Calculated properties

ωB97M-V/SMD//B3LYP-D4 run on aqueous reaction Si(OH)3-OH + H3PO4 (Si-O bond cleavage), with 2 extra explicit water molecules and 1 M etchant, via an associative route (remark: this method missed its lab check) finished: ΔG of the product complex vs. separated reactants (25 °C) = 8.6 kJ mol⁻¹
PBE0-D3(BJ)/SMD//B3LYP-D4 run on Si–Si bond-breaking reaction between OH⁻ and SiF3-Si(SiH3)2GeH3, a cluster model for SiGe, in water, with 3 extra explicit water molecules and 1 M etchant, via an associative route (remark: this method missed its lab check) finished: ΔG of the product complex vs. separated reactants (25 °C) = -137.9 kJ mol⁻¹
ωB97M-V/C-PCM//B3LYP-D4 run on the aqueous cleavage of the Si-N bond of Si(OH)3-NHSi(NH2)3 (a cluster model of silicon nitride) by acid hydrolysis with H3O⁺, 3 further explicit waters, etchant at 1 mol/L, associative path (remark: this method missed its lab check) finished: ΔG of the product complex vs. separated reactants (25 °C) = -62.9 kJ mol⁻¹
r2SCAN-D4/SMD//B3LYP-D4 run on aqueous cleavage of the B-O bond of B(OH)2-OPO(OH)2 (a cluster model of borophosphosilicate glass) by H3PO4, with 3 extra explicit water molecules and 1 M etchant, via an associative route (remark: this method missed its lab check) finished: ΔG of the product complex vs. separated reactants (25 °C) = -14.2 kJ mol⁻¹
LC-ωPBE-D3(BJ)/SMD//B3LYP-D4 run on cleavage of the In-O bond in In(OH)2(H2O)-OSi(OH)3 (a model cluster for In silicate) by aqueous HF, 3 added explicit waters, c(etchant) = 1 mol/L, via initial addition of the new group to the metal (remark: this method missed its lab check; includes the metal's uptake of water; the metal may hold too few waters; forms with a further bridge, which can be much lower, were left out) finished: ΔG of the product complex vs. separated reactants (25 °C) = -40.0 kJ mol⁻¹
ωB97M-V/SMD//B3LYP-D4 run on rupture of the Si–N linkage of Si(OH)3–NHSi(NH2)3 (a molecular model of silicon nitride) by HF and H3O⁺ acting together in water, 1 M pre-complexed etchant, +3 explicit H2O, associative route (remark: this method missed its lab check) finished: ΔG of the product complex vs. separated reactants (25 °C) = -88.6 kJ mol⁻¹
ωB97M-V/SMD//B3LYP-D4 run on Si–Si bond-breaking reaction between HF2⁻ and Si(OH)3-Si(SiH3)(GeH3)2, a cluster model for SiGe, in water, with 3 extra explicit water molecules and 1 M etchant, via an associative route (remark: this method missed its lab check) finished: ΔG of the product complex vs. separated reactants (25 °C) = -99.1 kJ mol⁻¹
r2SCAN-D4/SMD//B3LYP-D4 run on cleavage of the Si–Si bond in the Si cluster model Si(SiH3)(OH)2-SiH3 by aqueous HF2⁻, with 6 extra explicit water molecules and 1 M etchant, via an associative route (remark: this method missed its lab check) finished: ΔG of the product complex vs. separated reactants (25 °C) = -105.0 kJ mol⁻¹